- GdCu6O8I (Fm-3m, no. 225), temperature: 300, mass of: I, mass: 260.0: Boltzmann equation in r²SCAN+U, with I's mass set to 260 average phonon linewidth-to-frequency ratio at 300 K from the r2SCAN+U Boltzmann transport equation with the mass of one element modified 1.20 %, fraction of κL due to wave-like tunneling at 300 K from the r2SCAN+U Boltzmann transport equation with one element's atomic mass altered 4.00 %, ratio of four-phonon to total scattering for heat-transporting modes at T = 300 K in an r2SCAN+U BTE calculation with the mass of one atomic species altered 5.0 %, mean free path above which phonons carry half of the heat at 300 K (Boltzmann transport equation, r²SCAN+U, altered mass for one element) 40.3 nm
- lanthanum heptatantalate (LaTa7O19) (P-6c2, no. 188): r²SCAN cutoff MFP giving half of the total lattice thermal conductivity at 300 K by the BTE with the r2SCAN meta-GGA 69.1 nm, 4-phonon to total scattering rate ratio for heat-carrying modes (phonon BTE, r2SCAN, 300 K) 11.8 %